Y-Ni-Zn compound YNiZn4 (space group P-6m2) by MACE-MPA-0 (machine-learned potential) -> bulk modulus 91 GPa
calcium metaniobate (space group C2/m) by DFT (PBEsol) -> bulk modulus 100 GPa
PbSiS4 (space group I-4) by DFT (PBEsol) -> bulk modulus 15 GPa
AlB5N6 (space group R3) by PET-OMAD-S (machine-learned potential) -> bulk modulus 322 GPa
Cd2Hg4SeS5 (space group Cm) by Stillinger-Weber (force field) -> bulk modulus 64 GPa
K2ScBO4 (space group I-4) by SevenNet-0 (machine-learned potential) -> bulk modulus 71 GPa
In2Ga3Al2P7 (indium gallium aluminum phosphide) (space group R3m) by PET-MAD-S 1.6 (machine-learned potential) -> bulk modulus 74 GPa
LiBa2SbO (space group P4/mmm) by MACE-MPA-0 (machine-learned potential) -> bulk modulus 36 GPa
KGaF3 (potassium gallium fluoride) (space group P-1) by DFT (PBEsol) -> bulk modulus 16 GPa
TiNbSi4 (titanium niobium silicide) (space group P-1) by MACE-MPA-0 (machine-learned potential) -> bulk modulus 163 GPa
Ti-Nb-Au compound TiNb2Au9 (space group P-3m1) by DFT (PBEsol) -> bulk modulus 165 GPa
InAl4BAs6 (space group P3m1) by DFT (PBEsol) -> bulk modulus 73 GPa
GeTa3C3Sn (space group Amm2) by PET-OMat-S (machine-learned potential) -> bulk modulus 116 GPa
Ti-Ga-Al compound Ti3GaAl2 (space group Cmmm) by hybrid DFT (HSE06) -> bulk modulus 124 GPa
MgZnSe2 (space group I-42d) by DFT (PBEsol) -> bulk modulus 55 GPa
Mg2PtAuSb2 (magnesium platinum gold antimonide) (space group P-4m2) by DFT (PBEsol) -> bulk modulus 92 GPa
HgZn3Se2Te2 (space group Cm) by DFT (PBEsol) -> bulk modulus 53 GPa
SrLaPt2Sb2 (strontium lanthanum platinum antimonide) (space group P-3m1) by DFT (PBEsol) -> bulk modulus 78 GPa
Zr3VRu4 (space group Im-3m) by hybrid DFT (HSE06) -> bulk modulus 203 GPa
NiGeO3 (space group R-3) by DFT (PBEsol) -> bulk modulus 210 GPa
Ca-Pt-Rh compound Ca2Pt3Rh (space group R-3m) by hybrid DFT (HSE06) -> bulk modulus 144 GPa
BaPtBiO6 (barium platinum bismuth oxide) (space group P312) by DFT (PBEsol) -> bulk modulus 86 GPa
NbSiC (space group P4/nmm) by PET-MAD-S 1.6 (machine-learned potential) -> bulk modulus 198 GPa
AgHg2InSeS3 (space group Cm) by DFT (PBEsol) -> bulk modulus 53 GPa